Simulation summary

formula; symmetry; system; functional; remark; result
cubic Ni4AlCa; F-43m; fixed CaMgNi4 cell; OFR2; -; density of states within about 0.2 eV of the Fermi energy 0.768 states/eV per atom
Cd3Sn2Te5; C2/m; -; DFT-LDA; -; density of states within about 0.2 eV of the Fermi energy 0.224 states/eV per atom
orthorhombic Ga4NiMn3Lu2; C222; -; DFT-LDA; not the ground state; "density of states within about 0.2 eV of the Fermi energy 0.820 states/eV per atom; spin polarisation in the vicinity of the Fermi level -27.71 %; max. atomic spin moment m_s 2.382 μB"
cubic LiPd7; Fm-3m; -; TM; -; density of states within about 0.2 eV of the Fermi energy 1.469 states/eV per atom
TaZr2Te6; P-3m1; -; r2SCAN+D3(BJ); -; density of states within about 0.2 eV of the Fermi energy 0.418 states/eV per atom
tetragonal AuPtW; I4mm; -; r2SCAN+rVV10; -; "density of states within about 0.2 eV of the Fermi energy 0.482 states/eV per atom; mean magnitude of the group velocity on the Fermi surface 6.022 10⁵ m/s; directionally averaged bare plasma frequency 5.864 eV; bare in-plane plasma frequency ω_p,ab 6.248 eV; ρ_0λ averaged over transport directions 10.05 10⁻¹⁶ Ω m²; (ρλ)_ab 8.915 10⁻¹⁶ Ω m²"
Zr3IrCuNiAl3; P-6; -; GGA-PBEsol; -; "density of states within about 0.2 eV of the Fermi energy 0.356 states/eV per atom; polycrystalline shear modulus in the Voigt-Reuss-Hill approximation 72.88 GPa; E_VRH 188.3 GPa; C11 244.2 GPa; C12 78.74 GPa; C13 130.4 GPa"
orthorhombic Fe2Ir2CaSrGe4; C222; -; r2SCAN+rVV10; -; "density of states within about 0.2 eV of the Fermi energy 0.550 states/eV per atom; spin polarisation in the vicinity of the Fermi level -8.36 %; max. atomic spin moment m_s 2.787 μB"
HfPdGa; P-6m2; -; HSE06 hybrid DFT; -; "density of states within about 0.2 eV of the Fermi energy 0.567 states/eV per atom; mean magnitude of the group velocity on the Fermi surface 4.928 10⁵ m/s"
orthorhombic NiPtGeSi; Pmm2; at 2.5 GPa; SOGGA; -; "density of states within about 0.2 eV of the Fermi energy 0.247 states/eV per atom; mean magnitude of the group velocity on the Fermi surface 6.273 10⁵ m/s"
trigonal AlHf2Zr3C2; P3m1; fixed Zr3Ta2AlC2 cell; DFT-LDA; -; density of states within about 0.2 eV of the Fermi energy 0.422 states/eV per atom
cubic PbPt2Sc; Fm-3m; fixed ScCo2Pb cell; DFT-LDA; -; "density of states within about 0.2 eV of the Fermi energy 0.465 states/eV per atom; mean magnitude of the group velocity on the Fermi surface 6.684 10⁵ m/s"
monoclinic Al5PtCo; Cm; -; HISS+SOC; -; density of states within about 0.2 eV of the Fermi energy 0.236 states/eV per atom
tetragonal In2Hf; P4/mmm; -; vdW-DF-C09; -; "density of states within about 0.2 eV of the Fermi energy 0.690 states/eV per atom; mean magnitude of the group velocity on the Fermi surface 5.405 10⁵ m/s; directionally averaged bare plasma frequency 5.379 eV; bare in-plane plasma frequency ω_p,ab 5.909 eV; ħω_p,c 4.119 eV; ρ_0λ averaged over transport directions 10.99 10⁻¹⁶ Ω m²"
cubic Hf3MgC; Pm-3m; fixed MgTi3C cell; r2SCAN meta-GGA; -; "density of states within about 0.2 eV of the Fermi energy 0.354 states/eV per atom; directionally averaged bare plasma frequency 4.528 eV; ρ_0λ averaged over transport directions 14.46 10⁻¹⁶ Ω m²"
B20 ReSi; -; -; HSEsol; -; density of states within about 0.2 eV of the Fermi energy 0.455 states/eV per atom